First-principles data

formula & symmetry & method & result & measured \\
\hline
wolframite-type manganese molybdate & P2/c & r²SCAN+U shifted to the HSE06 gap & b-axis refractive index at 589 nm 2.51; index of refraction at 589 nm for light polarized 22° from the c-axis 2.75; index of refraction at 23° to the a-axis for a wavelength of 589 nm 2.88 & MnMoO4 (C2/m): refractive index 2.11 (mean index, strongly birefringent) \\
monoclinic ZrCe$_2$Rb$_2$Se$_6$ & C2/m & r²SCAN+rVV10 shifted to the HSE06 gap & refractive index along c* at a wavelength of 589 nm 2.09; refractive index n$_a$ at 589 nm 2.28; b-axis refractive index at 589 nm 2.29 & - \\
rhombohedral Ca$_2$SeCl$_2$ & R-3m & r²SCAN+rVV10 shifted to the HSE06 gap & refractive index perpendicular to the c axis at 589 nm 1.95; n$_c$(589 nm) 1.90 & - \\
orthorhombic GdSeCl & Pmmn & r²SCAN+rVV10 shifted to the HSE06 gap & refractive index n$_a$ at 589 nm 2.29; b-axis refractive index at 589 nm 2.50; n$_c$(589 nm) 2.17 & - \\
SrMg2WN4 & Pmn21 & r²SCAN shifted to the HSE06 gap & refractive index n$_a$ at 589 nm 2.31; b-axis refractive index at 589 nm 2.30; n$_c$(589 nm) 2.30 & - \\
orthorhombic zirconium tetrafluoride & Ccce & r²SCAN+rVV10 shifted to the HSE06 gap & refractive index n$_a$ at 589 nm 1.65; b-axis refractive index at 589 nm 1.56; n$_c$(589 nm) 1.65 & ZrF4 (monoclinic, C2/c): refractive index 1.59 (at 589 nm), refractive index 1.59 (at 589 nm, single value) \\
orthorhombic C$_9$H$_{13}$NO$_3$S$_2$ & Pmn2$_1$ & r²SCAN+rVV10 shifted to the HSE06 gap & refractive index n$_a$ at 589 nm 1.78; b-axis refractive index at 589 nm 1.71; n$_c$(589 nm) 1.85 & - \\
rhombohedral HgRb$_4$As$_2$ & R-3m & r²SCAN+rVV10 shifted to the HSE06 gap & refractive index perpendicular to the c axis at 589 nm 2.55; n$_c$(589 nm) 3.66 & - \\
monoclinic PdTl$_2$Na$_2$O$_6$ & C2/m & r²SCAN shifted to the HSE06 gap & refractive index at 589 nm approximately along c* 2.17; index of refraction at 3° to the a-axis for a wavelength of 589 nm 2.51; b-axis refractive index at 589 nm 2.56 & - \\
orthorhombic MoSr$_3$N$_4$ & Pbca & r²SCAN shifted to the HSE06 gap & refractive index n$_a$ at 589 nm 2.39; b-axis refractive index at 589 nm 2.41; n$_c$(589 nm) 2.45 & - \\
orthorhombic NiAgLiF$_4$ & Imma & r²SCAN+U shifted to the HSE06 gap & refractive index n$_a$ at 589 nm 1.58; b-axis refractive index at 589 nm 1.57; n$_c$(589 nm) 1.57 & - \\
orthorhombic barium bismuth tantalate & Cmc2$_1$ & r²SCAN shifted to the HSE06 gap & refractive index n$_a$ at 589 nm 2.24; b-axis refractive index at 589 nm 2.25; n$_c$(589 nm) 2.27 & - \\
orthorhombic SnBi$_3$O$_7$ & C222$_1$ & r²SCAN shifted to the HSE06 gap & refractive index n$_a$ at 589 nm 1.72; b-axis refractive index at 589 nm 2.39; n$_c$(589 nm) 2.40 & - \\
monoclinic C$_4$H$_6$CdO$_2$S$_4$ & C2/c & r²SCAN+rVV10 shifted to the HSE06 gap & b-axis refractive index at 589 nm 1.99; principal refractive index at 589 nm (axis close to the bc-plane normal) 2.03; index of refraction at 589 nm for light polarized 9° from the c-axis 2.21 & - \\
tetragonal ZnBaAsF & P4/nmm & r²SCAN shifted to the HSE06 gap & refractive index perpendicular to the c axis at 589 nm 3.12; n$_c$(589 nm) 2.68 & - \\
triclinic KMnSe$_2$O$_8$ & P-1 & r²SCAN shifted to the HSE06 gap & index of refraction at 589 nm for light polarized 23° from the c-axis 1.76; index of refraction at 32° to the a-axis for a wavelength of 589 nm 1.79; refractive index at 589 nm for light polarized at 59° to b 1.86 & - \\